Computed values

[SevenNet-0 (machine-learned potential)] Li2HgSiSe4 [I-42m]: lowest zone-center optical phonon frequency (negative if imaginary) = 41.26 cm-1
[PBEsol] SrAg2Te2 [C2/c], (110)-oriented surface, d_slab = 9.7 Å: specific surface energy = 0.26 J/m²
[TPSS] B2 NiAl [Pm-3m]: electronic density of states near the Fermi level (within about 0.4 eV) = 0.436 states/eV per atom
[HISS] BaPt4B4 [I4/m], (001)-oriented surface, d_slab = 7.0 Å: theoretical bandgap energy = 0.00 eV
[WC] Sn2HfF8 [C2/m], sheet, 1 layer: electron affinity χ = 1.70 eV
[r2SCAN+rVV10] Cu3AlTe4 [P-43m], Co-on-Al substitution, 1-in-4 replacement: electronic density of states near the Fermi level (within about 0.4 eV) = 0.452 states/eV per atom
[LDA] skutterudite rhodium triphosphide: electronic density of states near the Fermi level (within about 0.4 eV) = 0.137 states/eV per atom
[LDA] Cs2K2ZnSb2 [R-3m]: electron band mass = 0.23 m_e
[HSE06] Sr4Sb2N [I4/mmm], (100)-oriented surface, d_slab = 5.0 Å: electron work function = 3.60 eV
[vdW-DF3-opt1] Rh3Cu [I4/mmm], neutral Cu on the Rh site (site 1 of 2), 32-atom host supercell, Cu-rich regime (remark: doubtful: it includes the strain energy of another functional's geometry): energy of formation = 0.54 eV
[PBEsol] tetragonal PbTiO3 [P4mm], Fe substituting for Pb, 1 in 8 (remark: doubtful): ΔE_sub = 1.76 eV
[r2SCAN] YPd3Au4 [Immm]: V/N = 17.4 Å^3/atom